- CuTa12Mo11O48 (Fmmm): r2SCAN+U ρ 7.85 g cm⁻³, energy above the convex hull of competing phases 41 meV atom⁻¹
- famatinite-type Cu$_{3}$SbSe$_{4}$: r2SCAN+rVV10 ρ 5.85 g cm⁻³, energy above the convex hull of competing phases 2 meV atom⁻¹, cohesion energy 3.47 eV/atom, density of states at the Fermi level 0.23 per eV per atom [expt.: density 6 g/cm³ (298 K, pycnometric)]